MgPd11P2 (112) surface (No. 123) | DFT-r2SCAN | vacuum work function: 4.87 eV